DFT results

initially bare Si<sub>0.5</sub>Ge<sub>0.5</sub>(100)-p(2×2) with buckled dimers after adsorption of 0.8 O per nm², reaction 1/2 O2(g) → O(surface), 1.23 nm² slab cell
functional: r2SCAN+rVV10
remark: this method missed its lab check on metals; a rebuilt layer, which a real surface needn't reach; one random arrangement of the alloy
cumulative average reaction energy up to this coverage, starting from zero: -3.84 eV

rearranged configuration of clean monoclinic ZrO<sub>2</sub>(001) after HF adsorption at 11.2 molecules/nm², reaction HF(g) → HF(surface, split or whole), 1.07 nm² slab cell
functional: RPBE//r2SCAN+rVV10
remark: not checked against measurements; a rebuilt layer, which a real surface needn't reach
cumulative average reaction energy up to this coverage, starting from zero: -0.98 eV
mean reaction energy between 8.4 nm⁻² and this coverage: -0.61 eV

molybdenum (100) surface, bare before adsorption, with 5.1 × 10¹⁴ H atoms/cm² adsorbed, reaction 1/2 H2(g) → H(surface), 0.79 nm² slab cell
functional: r2SCAN+rVV10
remark: this method missed its lab check; a rebuilt layer, which a real surface needn't reach; r2SCAN+rVV10's magnetism here may be an artefact
cumulative average reaction energy up to this coverage, starting from zero: -0.74 eV
mean reaction energy between 2.5 nm⁻² and this coverage: -0.62 eV

Ge(100)-(2×1), with one H on each dimer atom, after adsorbing 6.3 O per nm², reaction 1/2 O2(g) → O(surface), 1.28 nm² cell
functional: RPBE//r2SCAN+rVV10
remark: r2SCAN+rVV10 missed its lab check on metals; a rebuilt layer, which a real surface needn't reach
cumulative average reaction energy up to this coverage, starting from zero: -2.33 eV
mean reaction energy between 3.1 nm⁻² and this coverage: -2.30 eV